DFT results

BiFr₃, (110)-oriented film, ~10 Å thick | DFT-HSE06 (remark: doubtful) | electronic density of states near the Fermi level (within about 0.2 eV) 0.492 states/eV per atom
IrFe₂Ti in F4̄3m, neutral Ir_Fe (next to 4 Fe and 4 Ir), relative to the pure elements, supercell of 32 atoms | PET-OMat-S (machine-learned potential) | formation enthalpy 0.47 eV
Cr₃Ti₂Zr₂N₇ in R3m | DFT-PBEsol | length of lattice vector a 3.044 angstrom | lattice constant c 50.43 angstrom
Fe₂Sb₂SeS in P1̄ | DFT-HSE06 | average distance between S and its 3 nearest neighbours 2.239 angstrom
BaMnFeAs2 in I-4m2, Cd substituting for Mn, 1 in 5 | PBEsol+DMFT | maximum PM-phase persistent d-shell moment 3.493 μ_B | largest instantaneous d-electron local moment 3.669 μ_B
YCaO₂Cl in C2/m, S_Cl, 1 out of 6 | DFT-PBEsol | ΔE_sub 3.14 eV
CaGeO3 perovskite in Pnma | r2SCANh | calculated largest energy gap near the Fermi level 3.827 eV | calculated E_LUMO − E_HOMO 3.827 eV
Ga₂MgCa in Fm3̄m | PBE0 | calculated largest energy gap near the Fermi level 0.499 eV | calculated E_LUMO − E_HOMO 0.499 eV
Cu2SiO3 in Cmc21 | DFT (LDA) | hole effective mass (harmonic mean over directions) 2.810 mₑ
ZnCuPt₂ in R3̄m, neutral V_Cu, relative to the pure elements, supercell of 36 atoms | BEEF-vdW (remark: doubtful: it includes the strain energy of another functional's geometry) | formation enthalpy 0.71 eV
Cu₃Ba₂O₅ in Immm | DFT-PBEsol | electronic density of states near the Fermi level (within about 0.2 eV) 0.321 states/eV per atom | arithmetic mean of the Voigt and Reuss shear moduli 46.20 GPa | E_VRH 122.3 GPa | Voigt-Reuss-Hill Poisson ratio ν_VRH 0.323 | polycrystalline longitudinal sound velocity 5.128 km/s | vt (polycrystal) 2.621 km/s
Mn₂ScYCSi₂(010) in Cm, 3.7 Å thin film | DFT-PBEsol (remark: doubtful: this method may have relaxed the cell to another structure than the given one) | work function φ 3.96 eV
ZrHfSbAs in P6₃mc, neutral Sb_As, simulation box of 32 atoms | DFT-r2SCAN | average outward displacement of the defect's nearest neighbors 0.142 angstrom | maximum displacement of a host atom from its unrelaxed position 0.155 angstrom
Co3N in P6322, As substituting for N, 16.7% As | PBEsol+DMFT | maximum PM-phase persistent d-shell moment 0.570 μ_B | largest instantaneous d-electron local moment 1.570 μ_B
In₆N₅As in P31m | DFT (LDA) | calculated E_LUMO − E_HOMO 0.000 eV
AlZn₂AgS₄ in I4̄2m, Au_Zn, 1 out of 8 | DFT-HSE06 (remark: doubtful: it includes the strain energy of another functional's geometry) | ΔE_sub 3.06 eV
Ni6Zn2Ge, (10-10) film, about 12 Å thick (on the ordered crystal's own axes), with Pt for the outermost Ni | DFT-PBEsol | electronic density of states near the Fermi level (within about 0.2 eV) 0.791 states/eV per atom
Ti4Pt4Ge3Si in R3m, V substituting for Ti (site 1 of 4), 1 in 12 | DFT-HSE06 (remark: doubtful) | calculated largest energy gap near the Fermi level 1.118 eV
Rh₃Ru(0001) in P6₃/mmc, 4.3 Å thin film | r2SCAN+SOC (remark: doubtful) | electronic density of states near the Fermi level (within about 0.2 eV) 1.854 states/eV per atom
Pd₃MnCa₂As₄ in P4̄m2, Zr_Ca, 1 out of 8 | DFT-r2SCAN | length of lattice vector a 4.146 angstrom | lattice constant c 11.00 angstrom | average of the 16 shortest interatomic distances from the doping site 3.272 angstrom | volumetric strain based on volume per atom -1.415 %
rhombohedral tetraaluminium tricarbide in R3̄m, Re_Al (4-fold site), 1 out of 28 | DFT-r2SCAN | ΔE_sub 4.18 eV
Al₂ScSi in I4̄m2 | DFT-PBEsol | enthalpy of formation -0.45 eV per atom
InTi₂Hf in P4/mmm | DFT-r2SCAN | electronic density of states near the Fermi level (within about 0.4 eV) 1.109 states/eV per atom
NiVP in P6̄2m, O_P (3-fold site), 1 out of 9 | DFT-r2SCAN | length of lattice vector a 5.811 angstrom | lattice constant c 3.544 angstrom | average of the 3 shortest interatomic distances from the doping site 1.858 angstrom | volumetric strain based on volume per atom 0.506 %
SrAgO2 in P4/mmm, neutral H interstitial, 32-atom cell | DFT-r2SCAN | maximum displacement of a host atom from its unrelaxed position 0.397 angstrom
V7Ge in I4/mmm | DFT-r2SCAN | enthalpy of formation -0.15 eV per atom
ZnIn2SnSb4 in I-42m, (100) surface, 9.6 Å film | DFT-r2SCAN | E_vac − E_CBM 4.55 eV
WNb₅Ta in Cm | DFT-r2SCAN | volume 17.7 Å³ per atom
Cs8S2TeSe in C2/m | MACE-MPA-0 (machine-learned potential) | volume 50.6 Å³ per atom
Ru₂YbSi₂, (100)-oriented film, ≈8 Å thick, Ru → Co substitution at the outermost Ru sites | DFT-PBEsol | mean nearest-neighbour (NN) spacing 2.404 angstrom | separation of the outermost nuclei along the surface normal 6.159 angstrom | distance from a substituted site to the nearest host atom in the film 2.225 angstrom
Sc6Zn5Si in Cmmm | MACE-MPA-0 (machine-learned potential) | volume 18.3 Å³ per atom
InGaAl2N4 in Amm2, neutral In vacancy, 32-atom cell, from the pure elements | DFT-PBEsol | formation enthalpy 5.91 eV